Q: What does ωB97X-D3(BJ) give for gaseous WF3Cl3⁺ (doublet, cation of: trichlorotrifluorotungsten)?
A: The smallest ∠(Cl–W–F) is 87 °, the widest Cl–W–F angle is 155 °, the narrowest F–W–F angle is 89 ° and the θ_max(F–W–F) is 173 °.